[DFT-PBEsol] iron manganese telluride FeMn2Te4 (space group C2/m): mean distance from the Mn site to its 7 nearest neighbours = 2.696 Å
[DFT-r2SCAN] MnTeO3 (space group P21/c) (remark: not the ground state): mean distance from the Mn site to its 7 nearest neighbours = 2.456 Å